Q: What does r2SCAN meta-GGA give for Mn2BiCl (P3m1)?
A: The computed band gap is 0.27 eV.

Task: estimate the HSE06@PBE result for In2GaAlN4 (Cm) (-1% uniaxial strain along [100]).
Answer: computed lowest direct band-gap energy E_dir 1.783 eV

Task: estimate the PET-OMAD-S+D3(BJ) (machine-learned potential) result for WMo3S6Se2 (Cm) (+3% biaxial strain in the (100) plane).
Answer: energy relative to the unstrained structure 25.31 meV atom⁻¹ and mean in-plane stress (negative in compression) 7.668 GPa

Q: What does r2SCAN meta-GGA give for Ti2CN (R-3m) (+3% biaxial strain in the (0001) plane)?
A: The lattice constant a is 3.117 Å, the cell length c is 14.65 Å, the ρ_calc is 4.918 g/cm³, the mean distance to the closest neighbouring atom is 2.172 Å, the shortest center-to-vertex distance in the Ti coordination polyhedron is 2.169 Å and the distance from titanium to the furthest atom in its first coordination sphere is 2.180 Å.